Calculated properties

We ran RPBE//r²SCAN+rVV10 on the reaction GeH3C4H9(g) → GeH2C4H9* + H* (dissociative adsorption) at facing atoms of two dimer rows (bare Si and bare Si) on clean silicon (001) surface with a 2×1 reconstruction (2.36 nm² surface cell) (remark: not checked against measurements) and found that its reactant adsorption energy (negative if bound) is 0.04 eV and its energy change on going from the separated reactants to the product is -1.21 eV.
When the reaction O-Si(SiCl3)(OH)2* + H2O → O-Si(OH)3* + SiHCl3 (co-reactant's ligand exchange; following O-H* + Si2Cl6 → O-Si(SiCl3)Cl2* + HCl and then O-Si(SiCl3)Cl2* + H2O → O-Si(SiCl3)Cl(OH)* + HCl and then O-Si(SiCl3)Cl(OH)* + H2O → O-Si(SiCl3)(OH)2* + HCl; the grafted Si is bonded to one O of the surface; SiCl3 = trichlorosilyl) on (101)-oriented alpha-cristobalite SiO2 with a silanol number of 4.9 OH/nm2 (all single silanols) (1.63 nm² supercell) is calculated with rev-vdW-DF2//r²SCAN+rVV10 (remark: not checked against measurements), the E_ads before reaction (negative = bound) is -0.75 eV, the final-state energy with the by-product desorbed, referenced to the isolated reactants is -0.85 eV, the energy of reaction ΔEr at the most favourable site studied (reactants and products both separated) is -1.05 eV, the ΔE_rxn from separated reactants to products still adsorbed on the surface is -1.36 eV and the ΔE for desorption of the volatile product is 0.52 eV.
We ran HSE06-D3(BJ)//r²SCAN+rVV10 on the etch step (*Ge)SiCl3 + H(g) → *Ge• + SiHCl3(g) (H• breaking the last Si-Ge back bond, from the Si side; once the site has reacted with 2 Cl2) on (2×1)-reconstructed Si0.5Ge0.5(100) surface with each dimer atom terminated by one chlorine atom (at a site with one Si that starts bonded to Cl at 2.07, Cl at 2.07, Cl at 2.08, Cl at 2.69 and Ge at 2.55 Å, whose 2.55 Å bond breaks, 1.22 nm² cell) (remark: not checked against measurements; includes the strain of a crowded layer; one random arrangement of the alloy) and found that its E_ads of the reactant (negative if bound) is -0.03 eV and its energy of reaction for the most favourable site examined, with reactants and products at infinite separation is -3.42 eV.
We ran r²SCAN+rVV10 on the reaction Al(CH3)3(g) → Al(CH3)2* + CH3* (dissociative adsorption; Al(CH3)2 goes to the Ge rest atom and CH3 to the Ge adatom) at an adatom and the nearest rest atom (bare Ge and bare Ge) on clean Ge(111)-2×2 with adatoms (1.66 nm² cell) (remark: not checked against measurements) and found that its reactant adsorption energy (negative if bound) is -0.97 eV and its energy change on going from the separated reactants to the product is -1.25 eV.
When the reaction N-H* + SiH3(NiPr2) → N-SiH3* + HNiPr2 (first ligand exchange) on amorphous Si3N4 with 4.3 NH2 and 4.3 NH per nm² (1.16 nm² supercell) is calculated with rev-vdW-DF2//r²SCAN+rVV10 (remark: not checked against measurements; one patch of a glass that a learned potential made), the E_ads before reaction (negative = bound) is -0.63 eV.